Simulation summary

formula	space group	theory	result
CoNiLa₂O₆	P2₁/c	HSE06 hybrid DFT	magnetic moment per atom 0.30 μB per atom
HgCdSe2	P-4m2	HSE06+D3	theoretical smallest valence-to-conduction band separation at the same k-point 0.69 eV; mass density 7.00 g/cm3; energy relative to the most stable decomposition products 4 meV atom⁻¹